Computed values

first intermediate in the aqueous cleavage of the Ge-Ge bond of GeH2(OH)-GeH3 (a cluster model of germanium) by water (helped by NH3), 3 further explicit waters, etchant at 1 mol/L, associative path; at this point: adduct by ωB97M-V/SMD//B3LYP-D4 => Wiberg bond index of the Ge–Ge bond to the leaving group 0.96, net atomic charge of the germanium centre from intrinsic atomic orbitals 0.68 e, leaving Ge atom charge (IAO) 0.22 e
CH₃C(CH₂)NCH* dissociation to CH₂C(CH₂)NCH* and H* on NiSi(010) with mixed Ni/Si termination (indexed with b < a < c) by RPBE//rev-vdW-DF2 (remark: not checked against measurements) => Δ_rE for separately adsorbed species 0.25 eV
hydroxylated monoclinic HfO2(001), with 7.6 bridging OH per nm², then modified (OH replaced by Cl: 0.9 per nm²), recoil ejection of HfCl from the surface, kick along the outward normal to the group HfCl as a whole with ligands that it shared with its neighbours, which has 5 Hf-O and 1 Cl-Hf bonds to the surface and whose Hf lies 1.80 Å below the highest atom, 1.06 nm² cell at 0 K, one trajectory after a recoil of 18.21 eV, the departing fragment being the kicked atoms with any ligands that hung on them, less any that have broken away by r2SCAN molecular dynamics (remark: may be off, as the trajectory didn't conserve energy well) => m_sph of the departing fragment at t = 13.3 fs 0.00 Bohr magnetons, m_sph of the departing fragment at t = 26.8 fs 0.00 Bohr magnetons, m_sph of the departing fragment at t = 41.8 fs 0.00 Bohr magnetons, m_sph of the departing fragment at t = 59.8 fs 0.00 Bohr magnetons, m_sph of the departing fragment at t = 80.8 fs 0.00 Bohr magnetons, m_sph of the departing fragment at t = 107.8 fs 0.00 Bohr magnetons
H-covered Ge(111), reaction GaCH3(g) + H* → GaH(CH3)* (insertion in a surface bond) at a surface Ge atom, 1.25 nm² cell by rev-vdW-DF2//r2SCAN+rVV10 (remark: not checked against measurements) => E_a from the adsorbed state 0.35 eV, transition-state energy relative to the separated reactants 0.11 eV, reverse reaction barrier 1.34 eV, overall barrier height, largest energy difference between any state and a later, higher one 0.35 eV
amorphous In-Ga-Zn-O (In:Ga:Zn = 3:2:1), Ga atom (bonded to 5 O; 3.16 Å from the defect) at an O vacancy (charge 0; the missing O was bonded to 1 In, 1 Ga and 2 Zn; nearest metals Ga at 1.7 Å, Zn at 2.0 Å, In at 2.4 Å, Zn at 2.5 Å and Ga at 3.2 Å) by HSE06 on r2SCAN geometries (remark: such values missed their lab check; a learned potential made the glass; the sign means little, as η is near 1) => ⁷¹Ga C_Q 13.7 MHz
initially clean Al(110) with 8.9 F atoms added per nm², recoil ejection of AlF from the surface, kick along the outward normal to the group AlF as a whole with ligands that it shared with its neighbours, which has 7 Al-Al and 1 F-Al bonds to the surface and whose Al lies 4.31 Å below the highest atom, 0.90 nm² cell at 0 K, one trajectory after a recoil of 6.032 eV by r2SCAN molecular dynamics => maximum attractive force on the departing AlF 4.42 eV/Å, AlF displacement along the outward normal at peak force 0.59 Å, emission angle θ with respect to the surface normal as the AlF comes clear 9 deg, lateral kinetic energy of AlF as it clears the surface 0.01 eV, kinetic energy of the AlF group about its centre of mass as it comes free 0.15 eV, E_k(slab) when the AlF gets clear of the surface 0.88 eV
lone Bi adatom on stepped Pt(111) at the B step (triangular microfacet) by transition-state theory on RPBE with PBEsol's prefactor (remark: the same calculation in r2SCAN+rVV10 missed its lab check on barriers; the program warned about an electronic state; the prefactor is assumed, and may be tenfold off) => Γ_ex per path for step descent at 25 °C 8.2 s⁻¹, Γ_ex per path for step descent at 100 °C 1500 s⁻¹, Γ_ex per path for step descent at 250 °C 600000 s⁻¹, Γ_ex per path for step descent at 400 °C 1.6e+07 s⁻¹
cuprite (Cu₂O), Cl dopant on an O site, net spin 0 μB at charge +1 and 1 μB at charge 0 by HISS (remark: it has rearranged away from the named sites; one charge is never the lowest (negative U); one vibration describes it poorly; from an extrapolated curve; such barriers missed their lab check, and real ones can be far lower) => Marcus barrier for electron capture in charge state +1 0.05 eV, Marcus-theory energy barrier to hole capture, initial charge 0 0.30 eV
N,H-codoped polar orthorhombic ZrO₂ (Pca2_1) with N on 3.12% and H on 3.12% of the anion sites, stress-free, Zr32O60N2H2 cell, uniform polarization reversal with oxygen crossing the cation planes, through Pbcm by r2SCAN+rVV10 => anion switching displacement relative to the cations (mean) 0.714 Å, effective charge of an anion over its travel -1.95 e
non-crystalline In₂O₃, O atom (neighbours In at 2.00 Å (which has 4 O), In at 2.13 Å (6 O), In at 2.14 Å (6 O); 2.74 Å from the defect) at an O vacancy (charge +2; the missing O was bonded to 4 In; nearest metals In at 2.3 Å, In at 2.5 Å, In at 2.5 Å, In at 2.7 Å and In at 3.7 Å), 1 eV broadening, energy scale calibrated to ZnO's measured peak by r2SCAN with a full core hole (remark: such values missed their lab check; a learned potential made the glass) => O K-edge XANES onset energy at σ = 0.25 Mb 530.80 eV, E_centroid (O K-edge XAS, 528–548 eV) 538.45 eV, O K-edge NEXAFS peak position (1st of 4) 532.4 eV, energy of the 2nd of 4 maxima in the oxygen K-edge X-ray absorption spectrum 539.3 eV, O K-edge XAS peak energy E_peak (3rd of 4) 544.3 eV, O K-edge NEXAFS peak position (4th of 4) 546.8 eV
TiTaN₂ (#141), V_Ti–F complex, F next to 6 N and 2 Ta and 1 Ti by DFT-r2SCAN (remark: the real crystal is probably full of vacancies, unlike this ideal one) => partial charge on fluorine from Bader analysis -0.73 e, fluorine atomic volume V from Bader partitioning 8.6 Å³
rhombohedral MoS₂, Gd dopant on a Mo site by DFT-HSE06 (remark: the carriers may be the host's own; not checked against measurements; 4f levels left out) => (2-/-) thermodynamic transition level above the valence band edge 0.63 eV, (2-/-) thermodynamic transition level below the conduction band edge 0.67 eV
homogeneous gas-phase protolytic reaction between Ta(CH₃)₂Cl₂F and HF producing Ta(CH₃)Cl₂F₂ and CH₄ by transition-state theory with Eckart tunneling on CCSD(T)//ωB97X-D3(BJ) (remark: the same calculation in ωB97M-V missed its lab check on rates; its basis overbinds saddles with such heavy atoms, so the barrier is probably too low) => log₁₀ of the second-order rate constant (cm³ molecule⁻¹ s⁻¹) in the infinite-pressure limit at 100 °C -16.3, log₁₀ of the second-order rate constant (cm³ molecule⁻¹ s⁻¹) in the infinite-pressure limit at 200 °C -15.7, log₁₀ of the second-order rate constant (cm³ molecule⁻¹ s⁻¹) in the infinite-pressure limit at 300 °C -15.2, log₁₀ of the second-order rate constant (cm³ molecule⁻¹ s⁻¹) in the infinite-pressure limit at 400 °C -14.9
a regular Ge-O bond near the interface of GeO2 on Ge(001), 1.4 Å into the amorphous GeO2 from interface 1, total charge 0, reaction: among the atoms of Ge-O + H2O, a step that breaks Ge-O and O-H and forms Ge-O and O-H by DFT-r2SCAN (remark: one path at one site in one model; a more direct path may be much lower; more than one step, with one saddle converged; not checked against measurements) => apparent activation energy relative to the separated neutral site and gas-phase H₂O 0.40 eV
interstitial C near the interface of SiO2 on 4H-SiC(1-100), 2.4 Å into the 4H-SiC from interface 1, bonded to 1 C + 2 Si at charge +2, bonded to 1 C + 3 Si at charge -2 by HISS (remark: one site in one model; the defect moves or rebonds away from this site; its depth differs with its charge; the same calculation in HSE06 missed its lab check) => trap energy E_T − E_V for the +1/0 transition, with E_V of 4H-SiC 1.76 eV, trap energy E_T − E_V for the 0/-1 transition, with E_V of 4H-SiC 2.83 eV
N_O near the a-Al₂O₃/a-InGaZn₄O₇ interface, 5.2 Å into the amorphous Al2O3 from interface 1, at a site bonded to 3 Al by DFT-r2SCAN (remark: one site in one model; a metastable level in HSE06; the same calculation in HSE06 missed its lab check) => ε(+1/0) − E_VBM, a-InGaZn₄O₇ 1.06 eV, ε(0/-1) − E_VBM, a-InGaZn₄O₇ 1.26 eV
TaB₂ (#191), vacancy-assisted Pd migration, on Ta's site, paired with a vacancy of Ta by RPBE on r2SCAN geometries (remark: not checked against measurements) => binding energy of the solute–vacancy pair (positive values mean binding) 0.10 eV
Ruddlesden-Popper Sr₅Ti₄O₁₃ with 1 Ti replaced by Hf per 2 formula units, stress-free, space group C2, the ideal Ruddlesden-Popper cell's axes a ≤ b, single domain at 0 K and fixed strain by DFT (LDA) (remark: the same calculation in r2SCAN+rVV10 missed its lab check; functionals disagree on whether it's polar) => large-signal permittivity along b over ±1 MV/cm 126, induced dipole moment per unit volume along b in a 1 MV/cm field 11.08 μC cm⁻², energy storage density at 1 MV/cm along b 4.57 J/cm³
amorphous gallium zinc oxide with an atomic Ga:Zn ratio of 1:2, Zn atom (bonded to 4 O; 3.85 Å from the defect) at an O vacancy holding one H (charge +1; as H on metal; the missing O was bonded to 1 Ga and 2 Zn; nearest metals Ga at 1.8 Å, Zn at 1.9 Å, Zn at 2.6 Å, Zn at 3.4 Å and Ga at 3.4 Å) by HSE06 on r2SCAN geometries (remark: such values missed their lab check; a learned potential made the glass) => ⁶⁷Zn NQCC (C_Q) 22.8 MHz
bare β-Mo₂N(001), ordered monolayer of the amine C4H11N (R-NH2 → RNH2*, R = butyl), 3.69 molecules per nm², 2 per cell by r2SCAN+rVV10 on rev-vdW-DF2 geometries (remark: not checked against measurements; r2SCAN+rVV10's magnetism here may be an artefact; the uncoated surface has a lower, rebuilt form) => reaction energy per molecule relative to the uncoated surface and gas-phase molecules (negative = favorable) -1.51 eV
glassy InGaZnO₄, reaction Zn-O + H2S → Zn-SH + H-O of one molecule with one Zn-O bond, at one 2 Å bond picked for a low transition state, with the attacked Zn bonded to 4 O, and the leaving O to 1 Ga, 2 Zn and 1 In at angles of 111°, 120° and 122° to the bond, before the molecule comes by r2SCAN+rVV10 (remark: a learned potential made the glass) => q_Bader(attacked Zn) 1.29 e, partial charge (Bader) on the leaving O -1.28 e
H diffusion along the Σ11 (332)[1-10] symmetric tilt grain boundary in bcc Mo by DFT-PBEsol (remark: the same calculation in r2SCAN missed its lab check) => ΔE_seg (reference: most stable solute site in bulk Mo, negative = segregation favored) -0.85 eV
HfZrO4 (Pc), Sr on Hf's site next to Ti on Hf's site, polar orthorhombic phase, Hf and Zr in alternate (001) planes, charge -1, spin 1/2, about C1 symmetry, nucleus: Zr with 7 O at 2.02 to 2.40 Å, 2.1 Å from the atom with the most spin by PBEsol on HSE06 geometries (remark: this charge is never the stable one) => quadrupole interaction constant eQV_zz/h for zirconium-91 26.3 MHz, Voronoi atomic spin population ρ -0.008 electrons
the reaction CH2C(O)CHC(CH2)O* + O* → CH2C(O)CHC(CH)O* + OH* on Ir(100) by rev-vdW-DF2 (remark: this method missed its lab check) => E_a relative to separately adsorbed reactants 1.12 eV
alpha-Al₂O₃ (#167), pair made of an Y dopant on an Al site and a H interstitial defect, charge -1 by DFT-r2SCAN => mean QTAIM charge q(O) of 3 atoms 2.0 Å from the centre of the defect -1.61 e, atoms-in-molecules (AIM) charge of one aluminum atom 2.5 Å from the defect's center 2.50 e, mean QTAIM charge q(O) of 3 atoms 2.7 Å from the centre of the defect -1.68 e, atoms-in-molecules (AIM) charge of one aluminum atom 2.9 Å from the defect's center 2.51 e, mean QTAIM charge q(Al) of 3 atoms 3.0 Å from the centre of the defect 2.51 e, mean QTAIM charge q(O) of 3 atoms 3.0 Å from the centre of the defect -1.63 e
the aqueous cleavage of the Si-O bond of SiF3-OSn(OH)3 (a cluster model of a silicate of Sn) by H3PO4, 3 further explicit waters, etchant at 1 mol/L, associative path by ωB97M-V/SMD//B3LYP-D4 (remark: this method missed its lab check; the change with temperature is unreliable; the metal has fewer neighbors than in many solids, so may react far more easily than its film; the metal may hold too few waters; forms with a further bridge, which can be much lower, were left out) => Gibbs free energy barrier at 80 °C (largest rise from the reactants or any preceding minimum) 36.6 kJ mol⁻¹, log10 of the reaction rate per bond in 1/s from the Eyring equation at 80 °C with 1 M etchant 7.5, Gibbs free energy barrier at 160 °C (largest rise from the reactants or any preceding minimum) 38.6 kJ mol⁻¹, log10 of the reaction rate per bond in 1/s from the Eyring equation at 160 °C with 1 M etchant 8.3
Si₂H₆ adsorbed on Si-terminated CoSi₂(111) precovered with 4.0 (Cp) per nm², 1.49 nm² cell by rev-vdW-DF2 (remark: this method missed its lab check on clean surfaces; the layer has a lower arrangement that the search missed; the clean surface's cell may differ in width) => ΔΔE_ads vs. clean surface (positive = weaker binding) -0.06 eV
α-cristobalite SiO2(101) with 4.9 single silanols per nm², band of the Si-O stretch of OH bonded to Si (mixed with the motion of the slab's own bonds; the higher in wavenumber of 2 such; 2 modes per cell) at the reacting site after the step O-H* + SiMe2(NMe2)2 → O-SiMe(NMe2)2* + CH4, 1.6 nm² cell by DFT-PBEsol (remark: the product may have lower forms) => average bond length for the stretching mode 1.628 Å
the reaction SiH2I2* → SiH2I* + I* on Si-terminated IrSi(011) (axes b < a < c) precovered with 19.1 Ir per nm², 1.57 nm² cell by optB88-vdW//rev-vdW-DF2 (remark: the same calculation in rev-vdW-DF2 missed its lab check on clean surfaces' barriers; it may split as it lands; the surface itself rearranges; the saddle is mainly another motion than the bond's breaking) => activation energy from the adsorbed reactant 0.35 eV
reaction Al(CH3CH(CH2)CH3)2(Cp)* → Al(CH3CH(CH2)CH3)(Cp)* + CH3CH(CH2)CH3* on Al/Cu-terminated θ-CuAl2(101) by rev-vdW-DF2 (remark: this method missed its lab check) => activation energy from the adsorbed reactant 0.40 eV, E_TS − E(gas-phase reactant) -1.04 eV
amorphous indium gallium oxide with an atomic In:Ga ratio of 1:1, O atom (bonded to 2 In and 2 Ga; to 3 In and 1 Ga without the defect; 2.70 Å from the defect) at interstitial H (charge -1; as H on metal; nearest metals In at 1.8 Å, In at 2.1 Å, Ga at 2.7 Å, In at 3.2 Å and Ga at 3.4 Å) by DFT-r2SCAN (remark: such values missed their lab check; a learned potential made the glass; usually not the lowest form at this charge; includes a lasting rearrangement of the glass) => NQCC C_Q for ¹⁷O 2.57 MHz, asymmetry parameter of the nuclear quadrupole interaction 0.21
AlN, Ru dopant on an Al site, charge -2, 3 unpaired electrons, no free-carrier scattering, 1e20 defects/cm³, averaged over directions by HSE06 (partly with r2SCAN force constants) + T-matrix and Boltzmann transport (remark: the same calculation in r2SCAN missed its lab check on dopants that give free carriers; the defect's scattering is probably a little low; leaves out scattering by the defect's spin or reorientation) => lattice thermal conductivity at 300 K with defect scattering from force-constant changes only 150 W m-1 K-1